First-principles data

ZnInGaO$_4$ (#160), point defect $\mathrm{Zr_{Ga}}$ by DD-RSH-CAM (remark: a further charge may be stable; this method missed its lab check) => highest stable charge state 1 e, lowest value of q among the stable charge states 0.00 e